Simulation summary

crystal & space group & case & functional & remark & magnetic moment per atom [Bohr magnetons per atom] \\
\hline
Co3Pt3Ni2 & Immm & (100) surface, 5.4 Å film & r²SCAN & - & 1.1 \\
Fe2EuP2(101) slab & I4/mmm & film 3.5 angstroms in thickness & PBEsol+U+SOC & - & 2.2 \\
Cu8Co(100) slab & I4/mmm & film 11.3 angstroms in thickness & r²SCAN & - & 0.2 \\
Ir4Fe11Mn & Pm-3m & - & GGA-PBEsol & - & 2.2 \\
Cr2Se2ClI & Pmm2 & - & revTPSS & - & 1.0 \\
HCoOCl(11-20) slab & P6_3mc & film 6.6 angstroms in thickness & r²SCAN & - & 0.8 \\
MnNi2 & - & (001) film, about 11 Å thick ({100} on the underlying cubic axes) & r²SCAN & - & 1.7 \\
RhCs4O4 & C2/m & - & WC & - & 0.3 \\
PdCo(11-20) slab & P-6m2 & film 6.6 angstroms in thickness & r²SCAN & - & 1.2 \\
Ni2AuZn & - & (100) film, about 8 Å thick (on the ordered crystal's own axes), with Cu for the outermost Au & r²SCAN & - & 0.2 \\
AlIrMnNb(110) slab & F-43m & film 6.4 angstroms in thickness & GGA-PBEsol & - & 0.5 \\
Co3Fe(10-10) slab & P-3m1 & film 10.6 angstroms in thickness & GGA-PBEsol & doubtful & 1.4 \\
cotunnite-type MnF2 & Pnma & (001) surface, 6.9 Å film & r²SCAN+rVV10 & not the ground state & 1.7 \\
rock-salt NdP & - & - & LDA+U+SOC & - & 1.5 \\
MnZrGe2 & P4/nmm & - & DFT-LDA & - & 0.6 \\
Ga2CrTi2 & P4/mbm & - & r²SCAN & - & 0.4 \\